First-principles data

compound	space group	system	functional	result
Ca4HfNb3N8	R-3m	O substituting for N (next to 3 Ca and 3 Nb), 6.25% O	LDA	average DOS within approximately ±0.4 eV of the Fermi level 0.323 states/eV per atom
AgIn3Rh2Y3	P-62m	-	HSEsol	average DOS within approximately ±0.4 eV of the Fermi level 0.467 states/eV per atom
D022 Al3V	I4/mmm	Ca_{V}, 1 in 9	PBEsol	average DOS within approximately ±0.4 eV of the Fermi level 0.347 states/eV per atom
SiW2	Fddd	Ga_{Si}, 1 in 12	r2SCAN+SOC	average DOS within approximately ±0.4 eV of the Fermi level 0.476 states/eV per atom
Np2Se5	P42/nmc	neutral V_{Se} (4-fold site), 28-atom cell	TM	average DOS within approximately ±0.4 eV of the Fermi level 0.903 states/eV per atom; spin polarization near the Fermi level 84.32 %; maximum spin magnetic moment on a single atom 3.645 Bohr magnetons
Au3PtSc4	Pmmm	-	BEEF-vdW	average DOS within approximately ±0.4 eV of the Fermi level 0.837 states/eV per atom
Cr2Ti	Fd-3m	Ca_{Ti}, 1 in 8	AM05	average DOS within approximately ±0.4 eV of the Fermi level 0.919 states/eV per atom
Al3Ba2	P-1	neutral V_{Al} (site 1 of 2), 30-atom cell	HSE06	average DOS within approximately ±0.4 eV of the Fermi level 0.492 states/eV per atom